First-principles data

Within rSCAN, double perovskite Cs2NaYBr6 (+0.8% biaxial strain in the (001) plane) (remark: doubtful) is found to have a hole mass (harmonic mean over directions) of 1.421 m_e. Within r2SCAN+rVV10, the nickel aluminum selenide Ni5AlSe2 (I4/mmm) (+1.5% biaxial strain in the (001) plane) is found to have a volume of 14.5 Å³/atom. the lanthanum palladium copper oxide La2PdCuO6 (R-3) was studied in MACE-MPA-0 (machine-learned potential) (remark: without LO-TO splitting), where its top optical phonon equals 498 cm-1. Within DFT (LDA), the aluminum sulfide Al3S2 (R-3m) is found to have a lowest optical phonon at the zone centre (negative if imaginary) of 111.6 cm⁻¹. the barium lithium hafnium sulfide Ba2Li2HfS5 (C2/m) was studied in DFT-PBEsol, where its energy of formation equals -1.80 eV/atom. Within N12, intermetallic MnFe6 (C2/m) (+3% uniaxial strain along [010]) (remark: not the ground state; doubtful) is found to have a net moment of 0.74 μB/atom. Within r2SCAN+D3(BJ), ordered As2Se0.25S1.25Te1.5 (Pm) is found to have a volume of 25.3 Å³/atom. the lanthanum manganese ruthenium phosphide LaMnRuP2 (C2) was studied in SevenNet-l3i5 (machine-learned potential), where its shear modulus (Hill average) equals 33.97 GPa, its Young's modulus (Hill average) equals 90.36 GPa, its highest zone-centre vibration of the computed cell equals 366.5 cm⁻¹, its energy relative to the I-4m2 order equals -21.29 meV/atom, its Poisson's ratio (Hill average) equals 0.330 and its longitudinal speed of sound in a polycrystal equals 4.408 km/s.